Calculations on atomic oxygen adsorbed on the (111) surface of cubic Ni [Fm-3m] (unreconstructed, with the A step (close-packed, with a square microfacet), on the vicinal (557) surface with terraces 12.0 Å wide, one O per 7.3 Å of step, with O at the step, in an fcc hollow, bonded to 1 Ni of the terrace and 2 Ni of the step's foot) with PBEsol (remark: not checked against measurements; on a coarse k-mesh; may be a saddle) yield an energy relative to the most stable step site of 0.53 eV.
With optB88-vdW//rev-vdW-DF2, we obtain for CH₂CNCH₂ adsorbed on the Si-terminated NiSi₂(111) surface (remark: the same calculation in rev-vdW-DF2 missed its lab check) a formation energy E_f with respect to gaseous CH₄, NH₃ and H₂ of 3.93 eV.
With DD-PBE0, we obtain for interstitial O in amorphous InGaZnO4 of low density (4.75 g/cm³) (at a site where it rests at charge 0 as a peroxide ion, with O bonded to Ga at 1.94 Å, Zn at 2.21 Å, and O bonded to Ga at 2.05 Å, In at 2.21 Å, Fermi level at the conduction band minimum, against ½O2) (remark: a learned potential made the glass; not checked against measurements, and a related check on crystals missed; a single hole may be bound too weakly; one site in one model; includes a lasting rearrangement of the glass) a formation energy in charge state -1 of -1.11 eV.
With PBEsol, we obtain for substitutional Sc (Sc_{Mo}) in cubic Mo [Im-3m] (remark: this method missed its lab check) a trace of the relaxation volume tensor of 2.6 Å3, a dE_f/dε for biaxial strain in the (110) plane, tension positive of -49 meV/% and a slope of defect formation energy vs. axial tensile strain, uniaxial stress in the [100] direction of -22 meV/%.
Calculations on the reaction MoOCl4 → MoOCl3* + Cl* on model Ru native oxide: disordered RuO₂ overlayer on Ru(0001), 3.8 OH per nm² (1.57 nm² cell, gas at 10 Pa) with transition-state theory on optB88-vdW//r²SCAN+rVV10 (remark: r2SCAN+rVV10 missed its lab check on sticking probabilities; a lower path may exist; a structure isn't fully relaxed; includes a rearrangement of the surface; its electronic state is in doubt; one patch of a glass that a learned potential made; with estimated vibrations) yield a log10 of the first-order rate constant for reaction of the adsorbed species, in s⁻¹, at 250 °C of 3.7.
Calculations on a Zn atom (neighbours O at 1.95, 1.96, 1.97 and 2.08 Å; nearest metal Ga at 3.09 Å; 4.89 Å from the defect) at an O vacancy (charge +1; the missing O was bonded to 1 Ga and 3 Zn; nearest metals Ga at 1.8 Å, Zn at 2.1 Å, Zn at 2.7 Å, Ga at 2.8 Å and Zn at 3.1 Å) in non-crystalline Ga-Zn oxide of metal composition Ga:Zn = 1:1 with HSE06 on r²SCAN geometries (remark: a learned potential made the glass; this form is never the stable one in HSE06) yield a N_s↑ − N_s↓ in the atom's PAW sphere of 0.003 electrons, a p-projected spin density integrated over the atomic PAW sphere of 0.002 electrons and a d-orbital spin population in the atom's PAW sphere of 0.002 electrons.
Calculations on the fragmentation of surface-bound MoO(OH)Cl₂ into surface-bound MoOCl₂ and OH on the silicon-terminated (10-11) face of MoSi₂ in its hexagonal form with harmonic transition-state theory on r²SCAN+rVV10//rev-vdW-DF2 (remark: the same calculation in rev-vdW-DF2 missed its lab check on barriers) yield a log10 k_fwd (s⁻¹) at 200 °C of 7.1, a log10 k_fwd (s⁻¹) at 300 °C of 8.1, a log10 k_fwd (s⁻¹) at 400 °C of 8.8 and a log10 k_b (s⁻¹ per site, unit coverages) at 300 °C of 0.8.
Calculations on the reaction SiHCl3(g) → SiCl3* + H* (dissociative adsorption; SiCl3 goes to the Si atom and H to the C atom) at two bonded surface atoms (bare Si and bare C) on otherwise H-terminated 4H-SiC(11-20) (1.07 nm² cell) with r²SCAN+rVV10 yield a r(Si-Si), bond formed, in the product geometry of 2.44 Å and a bond distance of the new H-C bond in the product state of 1.10 Å.
With r²SCAN+rVV10//rev-vdW-DF2, we obtain for the reaction Rh(cod)(Cp)* → Rh(Cp)* + cod* on Rh(111) (cod: 1,5-cyclooctadiene) (remark: the same calculation in rev-vdW-DF2 missed its lab check; DFT didn't follow the whole path; the slab's lower magnetic state isn't used) a forward activation barrier from the adsorbed reactant of 1.81 eV and an E_TS − E(gas-phase reactant) of -0.12 eV.
Calculations on a fully strained (unrelaxed in-plane) epitaxial Ti layer on Mg(0001) (1 monolayer) with r²SCAN+rVV10 yield a work function of 4.34 eV, a d_min(first layer–Mg_sub) of 3.01 Å, a surface-layer spin moment per atom, magnitude, from Hirshfeld analysis of 2.42 μ_B and a d-band centre of the outermost atomic layer, referenced to the Fermi energy of 1.17 eV.
Calculations on a substitutional B impurity at the Si site (B_{Si}) in α-Si₃N₄ (on the 6c site with 4 N neighbours at a mean 1.73 Å) with r²SCAN with HSE06 band edges + a polaron self-interaction correction (remark: this method missed its lab check on levels) yield a zero-phonon line for electron capture in charge state 0 of 4.86 eV, a structural relaxation energy after a defect of charge 0 captures an electron of 0.77 eV, an avg. phonon energy (e⁻ capture at q = 0) of 94 meV, a Huang–Rhys factor (lower bound) for electron capture in the 0 charge state of 8.1, a classical barrier height E_b for radiationless electron capture at defect charge 0 of 5.45 eV and a free-to-bound emission linewidth at 300 K (electron capture in charge state 0) of 0.65 eV.
Calculations on the reaction O-H* + ZnEt2 → O-ZnEt* + C2H6 (first ligand exchange) on hydroxylated monoclinic HfO2(-111), with 2.3 terminal OH and 2.3 bridging OH per nm² (1.31 nm² cell) with transition-state theory on r²SCAN+rVV10 (remark: this method missed its lab check on barriers; a higher saddle may lie on the way) yield a log10 k_ads→TS (k in s⁻¹) at 100 °C of 0.6, a log10 k_ads→TS (k in s⁻¹) at 200 °C of 3.3, a log10 k_ads→TS (k in s⁻¹) at 300 °C of 5.0 and a log10 k_ads→TS (k in s⁻¹) at 400 °C of 6.2.